Computed values

In3Ga3As5P (Cm); DFT-r2SCAN (remark: doubtful: it includes the strain energy of another functional's geometry); enthalpy of mixing ΔH$_{mix}$ from the R3m end members InGaAs$_2$ and InGaP$_2$ 9.845 meV per atom